Calculated properties

Compound  Space group  System  Functional  Remark  Result
V$_5$Ba$_5$O$_{14}$  P-3m1, trigonal  Br at the vanadium position (site 1 of 3), 1/5 substitution  HSE06 hybrid DFT  -  net spin moment of the cell 1 μB; largest spin moment on one atom 0.392 μB
InNb$_3$  Pm-3n, cubic  Fe at the Nb position, 1/24 substitution  r²SCAN+rVV10  doubtful  net spin moment of the cell 2.942 μB
LiF$_2$H  P6$_3$/mmc, hexagonal  neutral F vacancy, supercell size: 32 atoms  r2SCAN meta-GGA  -  net spin moment of the cell 1 μB; largest spin moment on one atom 0.321 μB
NbBiMnO$_5$  P1, triclinic  Cd at the Bi position, 1/4 substitution  r2SCAN meta-GGA  -  net spin moment of the cell 1 μB; largest spin moment on one atom 4.299 μB
Cu$_3$P$_2$O$_8$  R3, rhombohedral  As at the P position (site 1 of 2), 1/4 substitution  DFT-LDA  not the ground state  net spin moment of the cell 0.000 μB; largest spin moment on one atom 0.000 μB
alpha-Ga$_2$O$_3$  -  Li at the Ga position, 1/16 substitution  r²SCAN+rVV10  -  net spin moment of the cell 2 μB; largest spin moment on one atom 0.290 μB
ScCd3InO6  R3m  Zn substituting for In, 1 in 4  r²SCAN+rVV10  doubtful: the moment doesn't fit the electron count, so bands are partly filled on this k-mesh  net spin moment of the cell 0.833 μB; largest spin moment on one atom 0.088 μB
Sr3CaFe4O12  P4/mmm  neutral O vacancy (site 2 of 3), 40-atom cell  HSE12s  doubtful  net spin moment of the cell 34 μB